Calculated properties

1. monoclinic AgMoO6P (P21/c), Si incorporated on the P sublattice (Si_P): the study of a defect (r2SCAN, along one configuration coordinate) FWHM of the defect emission band at 300 K 0.64 eV, Huang–Rhys parameter S of the defect center 21.3
2. cubic Al3InP4 (P-43m), Pd incorporated on the Al sublattice (Pd_Al): the study of a defect (r2SCAN, along one configuration coordinate) FWHM of the defect emission band at 300 K 0.26 eV, Huang–Rhys parameter S of the defect center 6.1
3. Zn2Ti3O8 (P4332), Sb on Ti's site: the study of a defect (r2SCAN, along one configuration coordinate) FWHM of the defect emission band at 300 K 0.58 eV, Huang–Rhys parameter S of the defect center 9.8
4. rhombohedral Mg2SeTe (R3m), Si incorporated on the Se sublattice (Si_Se): the study of a defect (r2SCAN+rVV10, along one configuration coordinate) FWHM of the defect emission band at 300 K 0.64 eV, Huang–Rhys parameter S of the defect center 84.6
5. tetragonal Cd2SeTe (P-4m2), Ag incorporated on the Cd sublattice (Ag_Cd): the study of a defect (r2SCAN+rVV10, along one configuration coordinate) FWHM of the defect emission band at 300 K 0.17 eV
6. Cu2ZnSiTe2S2 (C2), Cr on Si's site: the study of a defect (r2SCAN, along one configuration coordinate) FWHM of the defect emission band at 300 K 0.17 eV
7. rhombohedral NiSi64 (R-3m), Co incorporated on the Si sublattice (Co_Si): the study of a defect (r2SCAN, along one configuration coordinate) FWHM of the defect emission band at 300 K 0.19 eV, Huang–Rhys parameter S of the defect center 3.3
8. Ag2CdSnSe2S2 (C2), Mn on Sn's site: the study of a defect (r2SCAN+rVV10, along one configuration coordinate) FWHM of the defect emission band at 300 K 0.16 eV
9. tetragonal BeMgP4Si2 (I-4), Rh incorporated on the Si sublattice (Rh_Si): the study of a defect (r2SCAN, along one configuration coordinate) FWHM of the defect emission band at 300 K 0.25 eV, Huang–Rhys parameter S of the defect center 4.6
10. tetragonal Cd5OS4 (I-4m2), Bi incorporated on the S sublattice (Bi_S): the study of a defect (r2SCAN, along one configuration coordinate) FWHM of the defect emission band at 300 K 0.36 eV, Huang–Rhys parameter S of the defect center 14.3
11. α-platinic oxide (P-3m1), Sb incorporated on the Pt sublattice (Sb_Pt): the study of a defect (r2SCAN+rVV10, along one configuration coordinate) FWHM of the defect emission band at 300 K 0.49 eV, Huang–Rhys parameter S of the defect center 11.7
12. Zr3TiO8 (I-42m), Bi on Ti's site: the study of a defect (r2SCAN, along one configuration coordinate) FWHM of the defect emission band at 300 K 0.71 eV, Huang–Rhys parameter S of the defect center 12.9